{"formula": "one Ru atom adsorbed on the Mo(110) slab with an applied equibiaxial tensile strain of 1.5%", "xc": "r2SCAN+rVV10", "distance to the nearest Mo atom (at its lowest site) [Å]": 2.37, "height above the clean surface's outermost atom (at its lowest site) [Å]": 1.76, "Bader charge (at its lowest site) [e]": -0.63, "magnitude of its Hirshfeld spin moment (at its lowest site) [μB]": 0.00}